First-principles data

r²SCAN+rVV10 run on hydroxylated bixbyite Y2O3(111), with 3.1 bridging OH per nm², after replacing 0.5 OH per nm² by Cl, reaction OH(surface) + 1/2 Cl2(g) → Cl(surface) + 1/2 O2(g) + 1/2 H2(g), 1.94 nm² cell (remark: not checked against measurements) finished: average reaction energy from zero to this coverage = 0.42 eV
RPBE//r²SCAN+rVV10 run on initially clean, siloxane-terminated α-quartz SiO2(0001) with 4.9 O/nm² replaced by F (2 F per O), reaction O(surface) + F2(g) → 2 F(surface) + 1/2 O2(g), 1.44 nm² cell (remark: not checked against measurements; a rebuilt layer, which a real surface needn't reach) finished: average reaction energy from zero to this coverage = -4.50 eV
rev-vdW-DF2//r²SCAN+rVV10 run on dimer-reconstructed Si(100)-(2×1) surface, each dimer atom capped by one H, after uptake of 2.5 HF nm⁻², reaction HF(g) → HF(surface, split or whole), 1.18 nm² cell (remark: r2SCAN+rVV10 missed its lab check on metals; a rebuilt layer, which a real surface needn't reach) finished: average reaction energy from zero to this coverage = -1.23 eV, coverage-averaged reaction energy, 1.7 nm⁻² → this coverage = -1.04 eV
RPBE//r²SCAN+rVV10 run on OH-covered m-HfO2(-111) with 2.3 nm⁻² on-top and 2.3 nm⁻² bridge-bonded OH, after one-for-one Cl-for-OH exchange of 1.5 OH nm⁻², reaction OH(surface) + HCl(g) → Cl(surface) + H2O(g), 1.31 nm² cell (remark: not checked against measurements) finished: average reaction energy from zero to this coverage = -0.35 eV, coverage-averaged reaction energy, 0.8 nm⁻² → this coverage = -0.45 eV
RPBE//r²SCAN+rVV10 run on InP(110) + 20.4 F/nm² (adsorbed on the bare surface), reaction F(g) → F(surface), 1.47 nm² cell (remark: r2SCAN+rVV10 missed its lab check on metals; a rebuilt layer, which a real surface needn't reach) finished: average reaction energy from zero to this coverage = -3.99 eV
RPBE//r²SCAN+rVV10 run on monolayer MoS2 with 11.5 Cl per nm² adsorbed, reaction HCl(g) → Cl(surface) + 1/2 H2(g), 1.40 nm² cell (remark: not checked against measurements; a rebuilt layer, which a real surface needn't reach) finished: average reaction energy from zero to this coverage = 1.23 eV
r²SCAN+rVV10 run on initially bare amorphous-phase InGaZnO4 with 12.0 × 10¹⁴ S atoms/cm² incorporated in place of O, reaction O(surface) + H2S(g) → S(surface) + H2O(g), 1.16 nm² cell (remark: not checked against measurements; a rebuilt layer, which a real surface needn't reach; one patch of a glass that a learned potential made; the slab may be too thin) finished: average reaction energy from zero to this coverage = -0.81 eV, coverage-averaged reaction energy, 7.7 nm⁻² → this coverage = -0.54 eV
HSE06//r²SCAN+rVV10 run on initially bare β-Si3N4(10-10), after replacing 2.3 N per nm² by 3 Cl each, reaction N(surface) + 3 HCl(g) → 3 Cl(surface) + NH3(g), 1.32 nm² cell (remark: not checked against measurements; a rebuilt layer, which a real surface needn't reach) finished: average reaction energy from zero to this coverage = -4.59 eV, coverage-averaged reaction energy, 1.5 nm⁻² → this coverage = -2.95 eV
rev-vdW-DF2//r²SCAN+rVV10 run on initially bare Ru(0001), after adsorbing 4.0 N per nm², reaction N(g) → N(surface), 0.76 nm² cell (remark: r2SCAN+rVV10 missed its lab check) finished: average reaction energy from zero to this coverage = -6.26 eV
r²SCAN+rVV10 run on initially bare Cu(110), after adsorbing 1.4 Br per nm², reaction HBr(g) → Br(surface) + 1/2 H2(g), 0.72 nm² cell (remark: this method missed its lab check) finished: average reaction energy from zero to this coverage = -1.83 eV
r²SCAN+rVV10 run on initially bare Si0.5Ge0.5(100), with buckled dimers (p(2×2)), after adsorbing 1.6 Br per nm², reaction Br(g) → Br(surface), 1.23 nm² cell (remark: this method missed its lab check on metals; one random arrangement of the alloy) finished: average reaction energy from zero to this coverage = -3.38 eV
r²SCAN+rVV10 run on clean Al(111) surface after uptake of 10.9 O atoms/nm², reaction 1/2 O2(g) → O(surface), 0.83 nm² cell (remark: this method missed its lab check) finished: average reaction energy from zero to this coverage = -4.99 eV, coverage-averaged reaction energy, 7.3 nm⁻² → this coverage = -5.19 eV